A C atom (in C5H5; bonded to H and 2 C, and to Ir of the surface; C-C 1.49 Å, C-surface Ir 2.11 Å) of the adsorbed product of the step RuCp2 → Ru(C5H5)* + C5H5* on Ir(111) (clean surface) (0.98 nm⁻² coverage) was studied in PBEsol ΔSCF on r2SCAN+rVV10 geometries (remark: not checked against measurements; the product may have lower forms), where its chemical shift of the carbon 1s binding energy relative to C with one H, 2 C and one Ru as neighbours in ruthenocene vapour, with the surface's pre-adsorption work function added equals -0.51 eV.
Within r2SCAN ΔSCF on r2SCAN+rVV10 geometries, a C atom (in C4H12NSi; bonded to 3 H and N; one of 2 alike) of the adsorbed product of the step O-H* + SiMe2(NMe2)2 → O-SiMe2(NMe2)* + HNMe2 on hydroxyl-covered monoclinic HfO2(-111) with OH densities of 2.3 nm⁻² (terminal) and 2.3 nm⁻² (bridging) (0.76 nm⁻² coverage) (remark: not checked against measurements; the product may have lower forms) is found to have a C 1s core-electron binding energy shift (ΔCEBE) from C with 3 H and one N as bonded neighbors in an isolated Me2Si(NMe2)2 molecule of -0.51 eV, a C 1s core-level shift in the initial-state approximation, referenced to C bonded to 3 H and N in gaseous Me2Si(NMe2)2 of 0.68 eV and a C 1s ΔE_B, final-state part (ref. C bonded to 3 H and 1 N in SiMe2(NMe2)2 gas) of -1.19 eV.
A C atom (in C13H17HfO; bonded to 3 H and C; C-C 1.49 Å) of the adsorbed product of the step O-H* + Hf(MeCp)2Me(OMe) → O-Hf(MeCp)2(OMe)* + CH4 on hydroxyl-covered (0001) face of alpha-Al2O3 bearing 15.3 bridged OH groups per square nanometre (0.73 nm⁻² coverage) was studied in HSE06 ΔSCF on r2SCAN+rVV10 geometries (remark: not checked against measurements; the product may have lower forms), where its core-level C 1s binding-energy shift (relative to C bonded to 3 H and C in gaseous Hf(MeCp)2Me(OMe)) equals -1.93 eV.
A C atom (bonded to H, O and 2 C) of intact adsorbed iPrOH on clean Ge(100)-p(2×2) with buckled dimers (0.78 nm⁻² coverage) was studied in r2SCAN ΔSCF on r2SCAN+rVV10 geometries (remark: not checked against measurements; less sure, as electrons probably drifted into a level that the hole pulls down), where its core-level C 1s binding-energy shift (relative to C bonded to H, O and 2 C in gaseous iPrOH) equals -0.55 eV and its final-state (screening) part of the C 1s shift (relative to C bonded to H, O and 2 C in gaseous iPrOH) equals -2.03 eV.
A C atom (bonded to F, and to 3 Si of the surface) of intact adsorbed CF on bare CoSi2(111), ending in a Si-Co-Si trilayer (coverage 0.91 per nm²) was studied in PBEsol ΔSCF on r2SCAN+rVV10 geometries (remark: not checked against measurements; at best metastable, as a reacted form is lower; a bond of the surface opens), where its C 1s BE shift from C with 4 bonded H neighbors in CH4 vapor (WF of the adsorbate-free surface added) equals -0.78 eV.
A C atom (bonded to 3 H and C; one of 2 alike) of intact adsorbed acetone on Cu(111) (clean surface) (1.14 nm⁻² coverage) was studied in PBEsol ΔSCF on r2SCAN+rVV10 geometries (remark: not checked against measurements), where its core-level C 1s binding-energy shift (relative to C bonded to 3 H and C in gaseous acetone, after adding the adsorbate-free surface's work function) equals -1.10 eV.
Within PBEsol ΔSCF on r2SCAN+rVV10 geometries, a C atom (bonded to H, 2 C and Mg; one of 7 alike) of intact adsorbed MgCp2 on NH2/H-terminated Si(100)-(2×1) (one of each per dimer, all NH2 on the same side of the dimer row) (0.85 nm⁻² coverage) (remark: not checked against measurements; partly dissociated, with a bond stretched by over 18%) is found to have a shift in carbon 1s binding energy from that of carbon bonded to H, 2 C and Mg in gaseous bis(cyclopentadienyl)magnesium of -2.36 eV.
A C atom (in C2H6Al; bonded to 3 H and Al; one of 2 alike) of the adsorbed product of the step N-H* + AlMe3 → N-AlMe2* + CH4 on β-Si3N4(0001) with 6.0 NH2 and 6.0 NH per nm² (coverage 0.67 per nm²) was studied in PBEsol ΔSCF on r2SCAN+rVV10 geometries (remark: not checked against measurements; the product may have lower forms), where its C 1s XPS chemical shift vs. gas-phase Al(CH3)3 (its C bonded to 3 H and Al) equals -2.61 eV.
Within r2SCAN ΔSCF on r2SCAN+rVV10 geometries, a C atom (in C4H12NSi; bonded to 3 H and C; one of 2 alike) of the adsorbed product of the step O-H* + SiH2(NEt2)2 → O-SiH2(NEt2)* + HNEt2 on amorphous SiO2 bearing 4.1 OH groups per square nanometer (0.69 nm⁻² coverage) (remark: not checked against measurements; one small patch, and a learned potential made the glass; the surface is metastable, as it has a lower form; the product may have lower forms) is found to have a core-level C 1s binding-energy shift (relative to C bonded to 3 H and C in gaseous SiH2(NEt2)2) of -0.03 eV, an initial-state part of the C 1s shift (relative to C bonded to 3 H and C in gaseous SiH2(NEt2)2) of 0.57 eV and a final-state (screening) part of the C 1s shift (relative to C bonded to 3 H and C in gaseous SiH2(NEt2)2) of -0.60 eV.
A C atom (bonded to 2 N, and to O of the surface) of intact adsorbed 1,3-dimethylimidazol-2-ylidene on 0.25 ML O(hcp)/Ru(0001)-(2×2) (0.99 nm⁻² coverage) was studied in PBEsol ΔSCF on r2SCAN+rVV10 geometries (remark: not checked against measurements; a bond of the surface opens), where its core-level C 1s binding-energy shift (relative to C bonded to 2 N in gaseous IMe, after adding the adsorbate-free surface's work function) equals 2.92 eV.
Within PBEsol ΔSCF on r2SCAN geometries, a C–Cl defect pair (C(Si)–Cl(C)) in 4H-SiC (4H polytype, charge +1, on the C site with 4 Si at 1.88 to 1.90 Å and the Si site with 4 C at 1.88 to 1.89 Å, atom: C with 3 C at 1.61 to 1.62 Å, part of the defect) (remark: such values missed their lab check) is found to have a C 1s binding energy minus its site-averaged value in the defect-free lattice of 1.58 eV.
A C atom (bonded to H and 2 C, and to Ta of the surface; C-C 1.49 Å, C-surface Ta 2.32 Å) of intact adsorbed pyridine on clean (100) facet of the cubic polymorph of TaN (distorted structure) (0.65 nm⁻² coverage) was studied in r2SCAN ΔSCF on r2SCAN+rVV10 geometries (remark: not checked against measurements; the thin slab distorts; the surface is metastable, as it has a lower form; the slab is probably too thin, so it may be 0.4 eV off), where its core-level C 1s binding-energy shift (relative to C bonded to H and 2 C in gaseous pyridine, 1.39 and 1.39 Å from its heavy neighbours, after adding the adsorbate-free surface's work function) equals -3.45 eV, its initial-state part of the C 1s shift (relative to C bonded to H and 2 C in gaseous pyridine, 1.39 and 1.39 Å from its heavy neighbours, after adding the adsorbate-free surface's work function) equals -0.89 eV and its final-state (screening) part of the C 1s shift (relative to C bonded to H and 2 C in gaseous pyridine, 1.39 and 1.39 Å from its heavy neighbours, after adding the adsorbate-free surface's work function) equals -2.56 eV.
Within PBEsol ΔSCF on r2SCAN+rVV10 geometries, a C atom (in C4H9S; bonded to 2 H and 2 C; one of 2 alike) of reacted BuSH (split into C4H9S (on W) and H (on W)) on bare W(110) (coverage 0.88 per nm²) (remark: not checked against measurements; other products may be lower) is found to have a core-level C 1s binding-energy shift (relative to C bonded to 2 H and 2 C in gaseous BuSH, 1.52 and 1.53 Å from its heavy neighbours, after adding the adsorbate-free surface's work function) of -1.07 eV.
A C atom (bonded to 2 O and C, and to Mo of the surface) of intact adsorbed CF3COOH on Mo(110) (clean surface) (0.89 nm⁻² coverage) was studied in r2SCAN ΔSCF on r2SCAN+rVV10 geometries (remark: not checked against measurements), where its C 1s core-level shift relative to C bonded to 2 O and one C in gas-phase CF3COOH after adding the work function of the adsorbate-free surface equals -5.11 eV, its initial-state contribution to the C 1s core-level shift relative to C bonded to 2 O and C in gas-phase CF3COOH (work function of the adsorbate-free surface added) equals -1.22 eV and its final-state part of ΔBE(C 1s) vs. C bonded to 2 O and C in CF3COOH(g) (work function Φ of the adsorbate-free surface added) equals -3.89 eV.
A C atom (bonded to O and Ru, and to Ti of the surface) of intact adsorbed tricarbonyl(1,3-cyclohexadiene)ruthenium on clean TiN(100) slab (0.86 nm⁻² coverage) was studied in RPBE ΔSCF on r2SCAN+rVV10 geometries (remark: not checked against measurements), where its core-level C 1s binding-energy shift (relative to C bonded to O and Ru in gaseous Ru(chd)(CO)3, after adding the adsorbate-free surface's work function) equals -5.29 eV.
A C atom (bonded to 1 C at 1.67 Å and 3 Si at 1.93 to 1.94 Å; bonded to the added C; 5.9 Å into the 4H-SiC from the interface at the C face (000-1) of 4H-SiC) at C on Si's site (charge 0; 6.4 Å into the 4H-SiC from the interface at the C face (000-1) of 4H-SiC) in a stack of SiO2 on the polar faces of 4H-SiC was studied in HSE06 ΔSCF (remark: atoms' shifts narrowly missed their lab check; one small model of the interface), where its C 1s binding energy shift with respect to the average in the interior of defect-free 4H-SiC equals 0.69 eV.
Within r2SCAN ΔSCF on r2SCAN+rVV10 geometries, a C atom (bonded to 2 H, C and Al) of intact adsorbed AlEt3 on bare RuAl(110) (coverage 1.00 per nm²) (remark: not checked against measurements) is found to have a core-level C 1s binding-energy shift (relative to C bonded to 2 H, C and Al in gaseous AlEt3, after adding the adsorbate-free surface's work function) of -1.21 eV, an initial-state part of the C 1s shift (relative to C bonded to 2 H, C and Al in gaseous AlEt3, after adding the adsorbate-free surface's work function) of 0.78 eV and a final-state (screening) part of the C 1s shift (relative to C bonded to 2 H, C and Al in gaseous AlEt3, after adding the adsorbate-free surface's work function) of -1.99 eV.
Within PBEsol ΔSCF on r2SCAN+rVV10 geometries, a C atom (in CH3; bonded to 3 H, and to 2 Rh of the surface) of reacted GaMe3 (split into CH3Ga (on Rh) and 2 × CH3 (on Rh)) on Rh(111) (clean surface) (1.01 nm⁻² coverage) (remark: not checked against measurements; other products may be lower) is found to have a C 1s core-level shift relative to C bonded to 3 H and Ga in gas-phase GaMe3, with the work function of the adsorbate-free surface added of -0.49 eV.
A C atom (in C8H24N4Ta; bonded to 3 H and N; one of 7 alike) of reacted Ta(NMe2)5 (split into C8H24N4Ta (on Si and Ti) and C2H6N (on Ti)) on bare (001) surface of C54-TiSi2 (0.64 nm⁻² coverage) was studied in RPBE ΔSCF on r2SCAN+rVV10 geometries (remark: not checked against measurements; the thin slab distorts; the surface is metastable, as it has a lower form; other products may be lower), where its ΔBE(C 1s) vs. C bonded to 3 H and N in Ta(NMe2)5(g), after adding the work function Φ of the adsorbate-free surface equals -1.63 eV.
A C atom (bonded to 2 C and N) of intact adsorbed aniline on clean MgO(100) slab (0.71 nm⁻² coverage) was studied in r2SCAN ΔSCF on r2SCAN+rVV10 geometries (remark: not checked against measurements), where its C 1s core-level shift relative to C bonded to N and 2 C in gas-phase aniline equals -0.32 eV, its initial-state part of the C 1s shift (relative to C bonded to N and 2 C in gaseous aniline) equals 0.70 eV and its final-state (screening) part of the C 1s shift (relative to C bonded to N and 2 C in gaseous aniline) equals -1.02 eV.